DFT results

1. bare Rh(111), surface Rh atom (bonded to 9 Rh, and to N of the adsorbate; 0.1 Å above the adsorbate-free surface's top heavy atom; one of 2 alike) beside the adsorbed product of the step SiMe3* → SiMe2* + Me* (earlier: SiMe3(NMe2) dissociates at its bond to NMe2), coverage 1.01 per nm²: RPBE ΔSCF on r²SCAN+rVV10 geometries (remark: its lab check passed, but had no case like this; the product may have lower forms) Rh 3d5/2 core-level binding energy (CLBE, Fermi-level reference, aligned to one measured peak) 307.11 eV, Rh 3d5/2 CLS relative to the substrate component -0.11 eV